DFT results

## NbWCl8 (C2)
r2SCAN+D3(BJ) results
average distance from W to its 7 nearest neighbors: 2.439 Å
average distance from Nb to its 7 nearest neighbors: 2.484 Å